Task: estimate the G0W0@ωB97X-D3(BJ)//ωB97X-D3(BJ) result for gaseous SiCl3(NEtMe) (name: trichloro(ethylmethylamino)silane) (remark: not checked against measurements).
Answer: negative of the energy of occupied level 15 relative to vacuum, counted from the highest, degenerate levels grouped 20.5 eV, negative of the energy of occupied level 16 relative to vacuum, counted from the highest, degenerate levels grouped 22.3 eV, negative of the energy of occupied level 17 relative to vacuum, counted from the highest, degenerate levels grouped 24.4 eV, negative of the energy of occupied level 18 relative to vacuum, counted from the highest, degenerate levels grouped 25.3 eV, negative of the energy of occupied level 19 relative to vacuum, counted from the highest, degenerate levels grouped 26.2 eV and negative of the energy of occupied level 20 relative to vacuum, counted from the highest, degenerate levels grouped 28.5 eV

Q: What does G0W0@ωB97X-D3(BJ)//ωB97X-D3(BJ) give for gaseous GeMe3(StBu) (name: (tert-butanethiolato)trimethylgermane) (remark: not checked against measurements)?
A: The negative of the energy of occupied level 15 relative to vacuum, counted from the highest, degenerate levels grouped is 21.4 eV, the negative of the energy of occupied level 16 relative to vacuum, counted from the highest, degenerate levels grouped is 21.9 eV, the negative of the energy of occupied level 17 relative to vacuum, counted from the highest, degenerate levels grouped is 22.4 eV, the negative of the energy of occupied level 18 relative to vacuum, counted from the highest, degenerate levels grouped is 23.0 eV and the negative of the energy of occupied level 19 relative to vacuum, counted from the highest, degenerate levels grouped is 26.2 eV.